First-principles data

PBEsol (partly with r²SCAN force constants) + T-matrix and Boltzmann transport gives the Zr_Zn defect in GaInZnO4 (R3m, rhombohedral) (ordered cell, defect charge +2, defect density 1e20 cm⁻³, relaxation time approximation at 300 K, scattering by free carriers not included) (remark: the same calculation in r2SCAN missed its lab check on dopants that give free carriers; the defect's scattering is probably a little low; the real, disordered material conducts heat much less well) a vibrational frequency below which modes carry 50% of the phonon heat flux of 1.5 THz and a phonon mean free path at 50% cumulative thermal conductivity of 220 nm.
DFT-r2SCAN predicts that Ge (Fd-3m, cubic) (stretched along [210], otherwise unconstrained) has a Young's modulus E in the linear elastic regime of 121 GPa.
scalar-relativistic r²SCAN gives a pair of neutral S and Co atoms in vacuum (lowest-lying electronic state obtained) an ε_HOMO(R = 1.1 Å) of -5.23 eV, an ε_HOMO(R = 1.2 Å) of -4.91 eV, an ε_HOMO(R = 1.3 Å) of -5.32 eV, an ε_HOMO(R = 1.4 Å) of -5.56 eV, an ε_HOMO(R = 1.5 Å) of -5.56 eV and an ε_HOMO(R = 1.6 Å) of -5.55 eV.
DD-PBE0 gives an interstitial O2 molecule in amorphous In-Ga-Zn oxide (In:Ga:Zn = 4:2:3) (Fermi level at the conduction band minimum, against O2 gas) (remark: a learned potential made the glass; not checked against measurements, and a related check on crystals missed; without dispersion) a formation energy SD over void-adjacent sites (net charge -1) of 0.49 eV, a formation energy SD over void-adjacent sites (net charge -2) of 0.72 eV and a formation energy SD over void-adjacent sites (net charge 0) of 0.39 eV.
DFT-r2SCAN gives Cl on O's site in amorphous In-Zn oxide (In:Zn = 2:1) (at an O site originally bonded to In at 2.10 Å, In at 2.18 Å, In at 2.26 Å, In at 2.26 Å, Fermi level at the conduction band minimum, against ½Cl2 and ½O2) (remark: a learned potential made the glass; not checked against measurements; one site in one model) a formation energy in charge state +1 of 0.52 eV.
transition-state theory on r²SCAN+rVV10 gives the reaction SiH2Cl2(g) → SiH2Cl* + Cl* (dissociative adsorption) at two neighbouring atoms of a step's edge (bare Si and bare Si) on stepped Si(001)-(2×1) with nonrebonded SB steps, H-terminated except at the reaction site (4.73 nm² simulation cell) (remark: this method missed its lab check on barriers; a spin crossing wasn't calculated) a base-10 logarithm of the per-site rate (s⁻¹, per free site) of barrier crossing from the gas at 1 Torr and 400 °C of 1.1, a base-10 logarithm of the per-site rate (s⁻¹, per free site) of barrier crossing from the gas at 1 Torr and 600 °C of 1.2, a base-10 logarithm of the per-site rate (s⁻¹, per free site) of barrier crossing from the gas at 1 Torr and 800 °C of 1.3, a base-10 logarithm of the per-site rate (s⁻¹, per free site) of barrier crossing from the gas at 1 Torr and 1000 °C of 1.4, a log10[k(400 °C)/s⁻¹], starting from the adsorbed state of 9.7 and a log10[k(600 °C)/s⁻¹], starting from the adsorbed state of 10.2.
DFT-r2SCAN predicts that H interstitial in amorphous In-Ga-O (In:Ga = 1:5) (charge state q = -1, hydroxyl with r(O–Ga) = 1.97, 2.09, 2.25 Å and r(H···O) = 2.3 Å to the next O) (remark: a learned potential made the glass; this method's wavenumbers just missed their lab check) has a harmonic O-H stretching frequency of 3746 cm⁻¹, a bond length d(O-H) of 0.964 Å and a Bader atomic charge of H of 0.59 e.
PBE0-D3(BJ)/SMD//B3LYP-D4 with 12 explicit outer waters gives the aqueous equilibrium [VO(OH)3] + Cl⁻ + H2O + H⁺ ⇌ [VO2Cl(H2O)3] (remark: not checked against measurements, and ωB97M-V/SMD's mean absolute error on binding constants is 1.8 log units) a log_10 K (25 °C) of -7.5.